amorphous InGaZnO4 of low density (5.53 g/cm³), O atom (bonded to 1 In, 1 Ga and 1 Zn; 3.11 Å from the defect) at an O vacancy holding one H (charge -1; as H on metal; the missing O was bonded to 1 In, 1 Ga and 2 Zn; nearest metals Ga at 1.9 Å, Zn at 2.0 Å, In at 2.2 Å, Zn at 2.7 Å and Ga at 3.5 Å); DFT-r2SCAN (remark: such values missed their lab check; a learned potential made the glass; it may ionize in a larger cell; metals trap two of the electrons, and in HSE06 such forms are almost never as stable as charge +1); ¹⁷O quadrupolar coupling constant C_Q 5.13 MHz; asymmetry ηQ of the quadrupole coupling tensor 0.49
Ni_6 supported on the 0.25 ML (2×2) phase of hcp-bound O on Ru(0001), lowest-energy flat-lying configuration; r2SCAN+rVV10 (remark: the program warned about an electronic state; the slab's magnetism may be an artefact); shortest Ni-Ni bond length in the cluster 2.39 Å; shortest bond length to surface O 1.98 Å; cluster charge by Bader (QTAIM) partitioning 0.88 e; μ_spin(cluster), Hirshfeld 4.2 μB; adhesion energy relative to the free cluster frozen in its supported geometry (positive = bound) 12.23 eV